{"compound": "loss of one H atom from adsorbed CH3N(CH3)CH2CH2NCH3 to the Ni/Si-terminated NiSi(111) surface, leaving CH3N(CH3)CH2CH2NCH2* and H*", "method": "harmonic transition-state theory on r²SCAN+rVV10//rev-vdW-DF2", "remark": "the same calculation in rev-vdW-DF2 missed its lab check on barriers", "log10 k_f(200 °C) in s⁻¹": 5.5, "log10 k_f(300 °C) in s⁻¹": 6.7, "log10 k_f(400 °C) in s⁻¹": 7.6, "common logarithm of the rate constant of the back reaction in s⁻¹ per site, at 300 °C and unit coverages": 2.4}
{"compound": "elementary step CH3C(CH)NH* + * → CH3C(CH)N* + H* on CoSi2(111) with Si termination", "method": "harmonic transition-state theory on r²SCAN+rVV10//rev-vdW-DF2", "remark": "the same calculation in rev-vdW-DF2 missed its lab check on barriers", "log10 k_f(200 °C) in s⁻¹": 1.9, "log10 k_f(300 °C) in s⁻¹": 3.8, "log10 k_f(400 °C) in s⁻¹": 5.2, "common logarithm of the rate constant of the back reaction in s⁻¹ per site, at 300 °C and unit coverages": 5.0}
{"compound": "the reaction SiH3* → SiH2* + H* on Sc/Si-terminated ScSi(010) (axes c < a < b)", "method": "harmonic transition-state theory on RPBE//rev-vdW-DF2", "log10 k_f(200 °C) in s⁻¹": 8.7, "log10 k_f(300 °C) in s⁻¹": 9.3, "log10 k_f(400 °C) in s⁻¹": 9.7}
{"compound": "cyclo[CH(O)CH2CH2CHCHCH](ads) + O(ads) → cyclo[CH(O)CH2CHCHCHCH](ads) + OH(ads) on Ru(10-15)", "method": "harmonic transition-state theory on RPBE//rev-vdW-DF2", "200 °C forward rate constant per site at unit coverages, log10(k/s⁻¹)": -1.1, "300 °C forward rate constant per site at unit coverages, log10(k/s⁻¹)": 1.4, "400 °C forward rate constant per site at unit coverages, log10(k/s⁻¹)": 3.2, "common logarithm of the rate constant of the back reaction in s⁻¹ per site, at 300 °C and unit coverages": 1.1}
{"compound": "TaN(10-11) surface reaction Ta(NH3)F2* → Ta(NH3)F* + F* (ε phase, N-terminated slab)", "method": "harmonic transition-state theory on RPBE//rev-vdW-DF2", "log10 k_f(200 °C) in s⁻¹": 4.3, "log10 k_f(300 °C) in s⁻¹": 5.9, "log10 k_f(400 °C) in s⁻¹": 7.0, "common logarithm of the rate constant of the back reaction in s⁻¹ per site, at 300 °C and unit coverages": 2.0}
{"compound": "the reaction SiH2Br* → SiH2* + Br* on Mo/Si-terminated tetragonal MoSi2(110)", "method": "harmonic transition-state theory on optB88-vdW//rev-vdW-DF2", "remark": "the same calculation in rev-vdW-DF2 missed its lab check on barriers", "log10 k_f(200 °C) in s⁻¹": 11.5, "log10 k_f(300 °C) in s⁻¹": 11.8, "log10 k_f(400 °C) in s⁻¹": 11.9, "common logarithm of the rate constant of the back reaction in s⁻¹ per site, at 300 °C and unit coverages": 8.0}
{"compound": "the reaction BN* → B* + N* on Mo(110)", "method": "harmonic transition-state theory on r²SCAN+rVV10//rev-vdW-DF2", "remark": "the same calculation in rev-vdW-DF2 missed its lab check on barriers", "log10 k_f(200 °C) in s⁻¹": -1.2, "log10 k_f(300 °C) in s⁻¹": 1.3, "log10 k_f(400 °C) in s⁻¹": 3.1, "common logarithm of the rate constant of the back reaction in s⁻¹ per site, at 300 °C and unit coverages": 4.3}
{"compound": "elementary step CH3NH* + * → CH3N* + H* on NiSi2(111) with Si termination", "method": "harmonic transition-state theory on r²SCAN+rVV10//rev-vdW-DF2", "remark": "the same calculation in rev-vdW-DF2 missed its lab check on barriers", "log10 k_f(200 °C) in s⁻¹": -5.1, "log10 k_f(300 °C) in s⁻¹": -2.1, "log10 k_f(400 °C) in s⁻¹": 0.1, "common logarithm of the rate constant of the back reaction in s⁻¹ per site, at 300 °C and unit coverages": 7.9}
{"compound": "dissociation step *Rh(C2H4)2 → *Rh(C2H4) + *C2H4 on the (211) facet of Rh", "method": "harmonic transition-state theory on RPBE//rev-vdW-DF2", "remark": "a pose with a barely broken bond is lower; the barrier may be too low, as DFT didn't follow the whole path; an earlier saddle may be higher", "log10 k_f(200 °C) in s⁻¹": 7.1, "log10 k_f(300 °C) in s⁻¹": 8.1, "log10 k_f(400 °C) in s⁻¹": 8.7}
{"compound": "reaction CN* → C* + N* on Mo/N-terminated β-Mo2N(001)", "method": "harmonic transition-state theory on rev-vdW-DF2", "remark": "this method missed its lab check on barriers; a lower path, on which other bonds change too, may exist", "log10 k_f(200 °C) in s⁻¹": -7.3, "log10 k_f(300 °C) in s⁻¹": -3.8, "log10 k_f(400 °C) in s⁻¹": -1.3, "common logarithm of the rate constant of the back reaction in s⁻¹ per site, at 300 °C and unit coverages": -12.6}
{"compound": "elementary step Ta(CH3)Cl2* + * → Ta(CH3)Cl* + Cl* on Al3Ta(110) with Al termination", "method": "harmonic transition-state theory on optB88-vdW//rev-vdW-DF2", "remark": "the same calculation in rev-vdW-DF2 missed its lab check on barriers", "log10 k_f(200 °C) in s⁻¹": 8.3, "log10 k_f(300 °C) in s⁻¹": 9.1, "log10 k_f(400 °C) in s⁻¹": 9.8, "common logarithm of the rate constant of the back reaction in s⁻¹ per site, at 300 °C and unit coverages": 9.6}
{"compound": "the reaction W(CH3)* + H* → W* + CH4* on W(110)", "method": "harmonic transition-state theory on rev-vdW-DF2", "remark": "this method missed its lab check on barriers; only an estimate, as no saddle converged", "200 °C forward rate constant per site at unit coverages, log10(k/s⁻¹)": 3.4, "300 °C forward rate constant per site at unit coverages, log10(k/s⁻¹)": 5.0, "400 °C forward rate constant per site at unit coverages, log10(k/s⁻¹)": 6.2, "common logarithm of the rate constant of the back reaction in s⁻¹ per site, at 300 °C and unit coverages": 8.6}
{"compound": "dissociation step *CH3C(O)CC(CH3)O → *CH3C(C)O + *CH3CO on the (111) facet of Ir", "method": "harmonic transition-state theory on optB88-vdW//rev-vdW-DF2", "remark": "the same calculation in rev-vdW-DF2 missed its lab check on barriers", "log10 k_f(200 °C) in s⁻¹": 4.0, "log10 k_f(300 °C) in s⁻¹": 5.4, "log10 k_f(400 °C) in s⁻¹": 6.4, "common logarithm of the rate constant of the back reaction in s⁻¹ per site, at 300 °C and unit coverages": 1.7}
{"compound": "the reaction SiClOH* → OH* + SiCl* on Ru/Si-terminated CsCl-type RuSi(110)", "method": "harmonic transition-state theory on rev-vdW-DF2", "remark": "this method missed its lab check on barriers", "log10 k_f(200 °C) in s⁻¹": -0.4, "log10 k_f(300 °C) in s⁻¹": 1.8, "log10 k_f(400 °C) in s⁻¹": 3.4, "common logarithm of the rate constant of the back reaction in s⁻¹ per site, at 300 °C and unit coverages": 8.5}
{"compound": "SiH2N(C(CH3)(NCH(CH3)2))(CH(CH3)2)* → iPr-amd* + SiH2* on the Co/Si-terminated CoSi(100) surface", "system": "iPr-amd: N,N'-diisopropylacetamidinate", "method": "harmonic transition-state theory on optB88-vdW//rev-vdW-DF2", "remark": "the same calculation in rev-vdW-DF2 missed its lab check on barriers", "log10 k_f(200 °C) in s⁻¹": 8.6, "log10 k_f(300 °C) in s⁻¹": 9.2, "log10 k_f(400 °C) in s⁻¹": 9.6, "common logarithm of the rate constant of the back reaction in s⁻¹ per site, at 300 °C and unit coverages": 7.4}
{"compound": "TiI₃(ads) → TiI₂(ads) + I(ads) on Si-terminated C54-phase TiSi₂(111)", "method": "harmonic transition-state theory on optB88-vdW//rev-vdW-DF2", "remark": "the same calculation in rev-vdW-DF2 missed its lab check on barriers", "log10 k_f(200 °C) in s⁻¹": 9.4, "log10 k_f(300 °C) in s⁻¹": 9.9, "log10 k_f(400 °C) in s⁻¹": 10.2, "common logarithm of the rate constant of the back reaction in s⁻¹ per site, at 300 °C and unit coverages": 10.4}